Computed values

| Crystal | Symmetry | Method | Remark | Energy of mixing from HfB2 and HfAl2 in the P6/mmm structure [meV/atom] |
|---|---|---|---|---|
| Hf3Al4B2 | R32 | DFT (PBEsol) | doubtful: the cell and its end members may not have kept one structure | 364.6 |